First-principles data

LiAlSn2(BO3)4 [R-3] was studied in DFT-r2SCAN, where its ΔH_f equals -2.4 eV per atom.

Within r²SCAN+rVV10, Ac3AgS2(111) [Cmcm, No. 63] is found to have a surface formation energy of 0.8 J m-2.

CsLiB2C14 [Pmmm, No. 47] was studied in DFT-r2SCAN (remark: with most of the surface rearranged), where its area-weighted mean surface energy from the Wulff construction equals 0.67 J m-2, its largest {hkl} Wulff area fraction equals 77 %, its flatness of the crystal's equilibrium form equals 5.79, its elongation of the Wulff shape equals 1.17, its sphericity of the equilibrium crystal shape equals 0.54 and its 5 nm particle formation energy equals -0.009 eV per atom.

Within DFT-r2SCAN, Si2C [I-42d, No. 122] is found to have a donor level depth E_C − E_D (hydrogenic model) of 40.4 meV, a donor Bohr radius of 15.4 angstrom and a static relative permittivity ε_r screening a point charge of 11.4.

A neutral N vacancy in Ti8CN4 [P-4m2] was studied in DFT-r2SCAN, where its net magnetic moment of the vacancy supercell relative to the pristine supercell equals 0.00 μB.

Within DFT-r2SCAN, Th16Au15In16 [I-43m] is found to have a crystallographic density D_x of 10.90 g/cm3, a decomposition energy ΔE_d (compound minus competing phases) of 25 meV/atom, an E_coh per atom of 4.62 eV per atom and an electronic density of states at the Fermi level N(E_F) of 0.25 per eV per atom.

Cu2HgSnTeS3 [Cm] was studied in DFT-HSE06, where its calculated minimum direct band gap equals 0.63 eV, its bandgap calculated with spin–orbit coupling (SOC) equals 0.60 eV, its crystallographic density D_x equals 5.89 g/cm3 and its decomposition energy ΔE_d (compound minus competing phases) equals 50 meV/atom.

Cs2Pt(TeO3)Cl2 [P-1, No. 2] was studied in r²SCAN+rVV10, where its crystallographic density D_x equals 5.28 g/cm3, its decomposition energy ΔE_d (compound minus competing phases) equals 146 meV/atom and its E_coh per atom equals 3.76 eV per atom.

Sr4Cu3ReO12 [I4/mmm, No. 139] was studied in r²SCAN+U, where its calculated band gap equals 0.0 eV.

Within DFT-r2SCAN, Nb15Mn16Be [Fm-3m, No. 225] is found to have a V/N of 14 Å^3/atom.

TiTcO4 [P-42_1m, No. 113] was studied in DFT-r2SCAN, where its shear modulus of elasticity equals 104 GPa and its Young modulus equals 272 GPa.

CaHgMo2O8 [P-1, No. 2] was studied in r²SCAN+rVV10, where its magnetic moment per atom equals 0.0 Bohr magnetons per atom.

Li4Mg2GeSi3Te4S8 [P1, No. 1] was studied in the study of doping limits (r²SCAN, against HSE06's band edges), where its CBM energy minus n-type Fermi-level pinning energy equals 0.85 eV, its lowest Fermi level attainable by p-type doping, referenced to the VBM equals 0.89 eV and its minimum of the electron and hole doping limits equals 0.85 eV.

Ni13Pd4Zn2In5N4(001) [P4/mmm, No. 123] (spin polarisation off) was studied in DFT-r2SCAN, where its surface formation energy equals 1.3 J m-2.

Within DFT-r2SCAN, In3Zr6N4 [P-6m2, No. 187] is found to have a shear modulus of elasticity of 79 GPa and a Young modulus of 201 GPa.

Within DFT-HSE06, Cs8NiPt3As8 [C2/m, No. 12] is found to have a calculated band gap of 1.5 eV.